tetragonal Zr₃Au₅ intermetallic (space group P4/mmm, No. 123) was studied in r²SCAN, where its magnitude of m_s(Zr) with SOC equals 0.18 Bohr magnetons and its total spin moment (SOC included) equals 0.39 μB per formula unit.
Within r²SCAN+U, NaCrW2O8 (space group P2/c) is found to have a magnitude of m_s(Cr) with SOC of 2.41 Bohr magnetons.
Within r²SCAN, Th2Ni17-type Yb₂Co₁₇ is found to have a magnitude of m_s(Yb) with SOC of 0.16 Bohr magnetons, a magnitude of m_s(Co) with SOC of 1.90 Bohr magnetons and a total spin moment (SOC included) of 29.58 μB per formula unit.
Within r²SCAN, Ag2US3 (space group C2/m) is found to have a magnitude of m_s(U) with SOC of 1.81 Bohr magnetons and a total spin moment (SOC included) of 1.90 μB per formula unit.
rhombohedral K₄Pu₃HfTe₈ (potassium plutonium hafnium telluride) (space group R3̄m, No. 166) was studied in r²SCAN+rVV10, where its magnitude of m_s(Pu) with SOC equals 4.94 Bohr magnetons and its total spin moment (SOC included) equals 15.56 μB per formula unit.
Rb3TlMn2Cl9 (space group P-3m1) was studied in r²SCAN+U+rVV10, where its magnitude of m_s(Tl) with SOC equals 0.20 Bohr magnetons and its magnitude of m_s(Mn) with SOC equals 4.36 Bohr magnetons.
cubic K₄BaNp₃O₁₂ (potassium barium neptunium oxide) (space group Im3̄m, No. 229) was studied in r²SCAN+U, where its magnitude of m_s(Np) with SOC equals 0.88 Bohr magnetons.
tetragonal NiPt intermetallic (space group I4/mmm, No. 139) was studied in r²SCAN, where its magnitude of m_s(Ni) with SOC equals 0.92 Bohr magnetons and its total spin moment (SOC included) equals 1.14 μB per formula unit.
Within r²SCAN, tetragonal Ta₂MoCo intermetallic (space group P4/mmm, No. 123) is found to have a magnitude of m_s(Co) with SOC of 1.53 Bohr magnetons and a total spin moment (SOC included) of 1.23 μB per formula unit.
triclinic Ni₃Co₂Sb(PO₄)₆ (space group P1, No. 1) was studied in r²SCAN+U, where its magnitude of m_s(Co) with SOC equals 2.64 Bohr magnetons and its total spin moment (SOC included) equals 1.00 μB per formula unit.
Within r²SCAN+rVV10, monoclinic Tl₃Ce₂VSe₆ (thallium cerium vanadium selenide) (space group C2/m, No. 12) is found to have a magnitude of m_s(Ce) with SOC of 0.79 Bohr magnetons, a magnitude of m_s(V) with SOC of 2.26 Bohr magnetons and a total spin moment (SOC included) of 2.51 μB per formula unit.
tetragonal TaMn₃Rh₄ intermetallic (space group P4/mmm, No. 123) was studied in r²SCAN, where its magnitude of m_s(Mn) with SOC equals 3.99 Bohr magnetons, its magnitude of m_s(Rh) with SOC equals 0.58 Bohr magnetons and its total spin moment (SOC included) equals 14.15 μB per formula unit.